Q: What does HSE12 give for SrMnTeO₆ (P312)?
A: The net magnetization is 0.33 μB/atom.

Task: estimate the r2SCAN result for EuCoRuSi₂ (I4̄m2).
Answer: net magnetization 1.37 μB/atom

Q: What does r2SCAN give for a slab model of the (001) surface of ZrTiSn (about 8 Å thick (on the ordered crystal's own axes), with Ga for the outermost Sn)?
A: The net magnetization is 0.35 μB/atom.

Q: What does r2SCAN give for the (100) MnFe₃ surface (I4/mmm) (3.4 Å film)?
A: The net magnetization is 3.14 μB/atom.

Task: estimate the PBEsol result for the (112̄0) AgMnSe₂ surface (R3m) (7.3 Å film) (remark: not the ground state).
Answer: net magnetization 1.00 μB/atom

Task: estimate the r2SCAN+rVV10 result for the (001) CaCoF₄ surface (I4₁/a) (10.9 Å film).
Answer: net magnetization 0.50 μB/atom

In experiments on CoPd (phase not stated), the saturation moment per atom is 1.16 μB.
Q: What does PBEsol give for CoPd (P2₁/m)?
A: The net magnetization is 1.10 μB/atom.

Task: estimate the HSE06 result for FeCo₃Pd₂ (P3m1).
Answer: net magnetization 1.68 μB/atom

Q: What does r2SCAN+rVV10 give for the (101̄1) CoNi surface (R3̄m) (8.5 Å film)?
A: The net magnetization is 1.31 μB/atom.

Task: estimate the r2SCAN result for the (010) surface of diiron carbide (Fe₂C) (Pbcm) (9.7 Å film).
Answer: net magnetization 1.36 μB/atom

Q: What does AM05 give for a slab model of the (001) surface of ScVSb (about 13 Å thick (on the ordered crystal's own axes), with Y for the outermost Sc)?
A: The net magnetization is 0.05 μB/atom.

Task: estimate the r2SCAN result for the (110) Ta₂VFe surface (P4/mmm) (6.5 Å film).
Answer: net magnetization 0.64 μB/atom

Task: estimate the r2SCAN result for the (100) SrMnNiGe₂ surface (I4̄m2) (8.3 Å film).
Answer: net magnetization 0.67 μB/atom

Q: What does mBEEF give for calcium ferrate(IV) (CaFeO₃) (Pnma)?
A: The net magnetization is 0.77 μB/atom.

Task: estimate the r2SCAN result for the (0001) alpha-cobalt surface (P6₃/mmc) (13.9 Å film).
Answer: net magnetization 1.80 μB/atom

Q: What does LDA give for the (100) CsCuF₃ surface (P4/mbm) (12.9 Å film)?
A: The net magnetization is 0.00 μB/atom.

Task: estimate the r2SCAN result for NdAlSi₂ (P3̄m1).
Answer: net magnetization 0.83 μB/atom

Q: What does r2SCAN+rVV10 give for the (101̄0) FePt₅ surface (P6̄2m) (16.5 Å film)?
A: The net magnetization is 0.90 μB/atom.

Task: estimate the PBEsol result for MnNi (Pmma).
Answer: net magnetization 0.21 μB/atom

Task: estimate the PBEsol result for a (001) film of Ta4Mo (about 8 Å thick ({100} on the underlying cubic axes), with Zr for the outermost Ta) (remark: doubtful).
Answer: net magnetization 0.08 μB/atom

Q: What does vdW-DF-cx give for ScCo₂Zn (Cmcm)?
A: The net magnetization is 0.00 μB/atom.

Q: What does HSE06 give for a sheet of HfCrS2Te2 (P2/m) (2 layers)?
A: The net magnetization is 0.43 μB/atom.

Q: What does PBEsol+SOC give for IrCo₃Ni₂ (P3m1)?
A: The net magnetization is 1.09 μB/atom.

Q: What does PBEsol give for a (100) film of TbIr2Ge2 (about 8 Å thick)?
A: The net magnetization is 1.18 μB/atom.

Q: What does PBEsol give for the (101) Ba₂SmCu₃O₆ surface (P4/mmm) (3.7 Å film)?
A: The net magnetization is 0.35 μB/atom.

Task: estimate the r2SCAN result for MnNiZn4Cd2 (P4/mmm).
Answer: net magnetization 0.44 μB/atom

Task: estimate the r2SCAN+rVV10 result for the (001) Hf₂CrN₃ surface (Immm) (18.4 Å film).
Answer: net magnetization 0.50 μB/atom

Task: estimate the LDA result for the (100) UPd₂Ge₂ surface (I4/mmm) (8.2 Å film) (remark: not the ground state).
Answer: net magnetization 0.53 μB/atom

Q: What does HSE06 give for the (100) surface of SrFe2NAs (Cmcm) (5.8 Å film)?
A: The net magnetization is 1.16 μB/atom.

Q: What does PBEsol give for the (101̄1) Co₂NiCu₂ surface (R3̄m) (4.3 Å film)?
A: The net magnetization is 0.85 μB/atom.

Task: estimate the r2SCAN result for K₂AgNiBr₆ (R3̄).
Answer: net magnetization 0.10 μB/atom

Q: What does HISS give for a slab model of the (001) surface of HfTi₂VO₈ (about 10 Å thick (on the ordered crystal's own axes))?
A: The net magnetization is 0.08 μB/atom.